First-principles data

Q: What does r2SCAN+rVV10 give for Na2CdSe2 in Pnma, #62?
A: The net magnetic moment μ is 0.00 Bohr magnetons per atom.